HfMoZr6O16 (space group I222, no. 23) was studied in PBE0, where its total magnetic moment per atom equals 0.08 μB/atom. CeAl2Ge2 (space group P-3m1, no. 164) was studied in LDA, where its total magnetic moment per atom equals 0.16 μB/atom. Within GGA-PBEsol, the (001) surface plane of Fe2Ni5 (space group C2/c, no. 15) (t_film = 12.7 Å) is found to have a total magnetic moment per atom of 1.24 μB/atom. The (010) surface plane of MnFe6Al5 (space group Cmmm, no. 65) (t_film = 6.0 Å) was studied in GGA-PBEsol, where its total magnetic moment per atom equals 0.93 μB/atom. The (010) surface plane of blossite (copper pyrovanadate) (t_film = 5.1 Å) was studied in r2SCAN+D3(BJ) (remark: not the ground state), where its total magnetic moment per atom equals 0.18 μB/atom. Within v2-sregTM, a (10-10) thin film of CrPdP (approximately 11 Å thick, with W on the outermost Cr sites) is found to have a total magnetic moment per atom of 0.57 μB/atom. Within GGA-PBEsol, AgCo4MnTe5Se3 (space group Cm, no. 8) is found to have a total magnetic moment per atom of 0.28 μB/atom. Within LDA, Cu2Sb-type manganese aluminum germanide (space group P4/nmm, no. 129) is found to have a total magnetic moment per atom of 0.67 μB/atom. When it is measured, the saturation moment per atom is 0.567 μB (Cu2Sb type).